First-principles data

| Crystal | Symmetry | Functional | Average DOS within approximately ±0.4 eV of the Fermi level [states/eV per atom] |
|---|---|---|---|
| GaYZn | P63mc, No. 186 | PBEsol | 0.264 |